Calculated properties

Task: estimate the hybrid DFT (HSE06) result for Cu3NiTi8S16 (space group R3m).
Answer: calculated band gap 0.00 eV

Task: estimate the DFT (r2SCAN) result for Zn2PtO4 (space group P4322).
Answer: volume per atom 11.1 Å3/atom

Task: estimate the DFT (r2SCAN) result for Na4CrRh3S8 (space group R-3m).
Answer: magnetic moment 0.00 μB per atom

Task: estimate the hybrid DFT (HSE06) result for h-BN-type ZnO (space group P63/mmc).
Answer: calculated band gap 2.73 eV
Experimentally, ZnO (hexagonal (C6v)) has a band gap of 3.44 eV (single crystal, direct).

Task: estimate the DFT (r2SCAN) result for Fe2Pd3Pt2 (space group C2/m).
Answer: bulk modulus K 196 GPa

Q: What does DFT (r2SCAN) give for Li2AuGa (space group F-43m)?
A: The interband imaginary permittivity ε″ at 0.5 eV is 13, the interband imaginary permittivity ε″ at 0.75 eV is 26, the interband imaginary permittivity ε″ at 1 eV is 34, the interband imaginary permittivity ε″ at 1.25 eV is 14, the interband imaginary permittivity ε″ at 1.5 eV is 7.0 and the interband imaginary permittivity ε″ at 2 eV is 2.8.

Task: estimate the DFT (r2SCAN) result for Sr2InGa (space group P4/mmm).
Answer: NN Sr–Ga separation 3.45 Å and NN Sr–In separation 3.45 Å

Task: estimate the DFT (r2SCAN) result for InGeF7 (space group P21).
Answer: electron effective mass m* 0.45 m_e

Task: estimate the r²SCAN+rVV10 result for pyrite-type MgTe2 (space group Pa-3).
Answer: average Bader charge of Mg 1.63 e and average Bader charge of Te -0.81 e

Task: estimate the DFT (r2SCAN) result for Rb2LaPuO6 (space group Fm-3m).
Answer: volume per atom 17.1 Å3/atom

Q: What does DFT (r2SCAN) give for Ba2ScRuO6 (space group Fm-3m)?
A: The principal EFG component Vzz at the O site is 6.40 ×10²¹ V/m², the oxygen electric field gradient (EFG) asymmetry parameter is 0.03, the abs(CQ) for O is 3.96 MHz and the highest pure quadrupole resonance frequency of oxygen is 1.19 MHz.

Q: What does DFT (r2SCAN) give for Sr3Ga4Al2 (space group P-6m2)?
A: The elastic constant C11 is 111 GPa, the elastic constant C12 is 28.9 GPa, the elastic constant C13 is 17.8 GPa, the elastic constant C33 is 71.4 GPa and the elastic constant C44 is 28.2 GPa.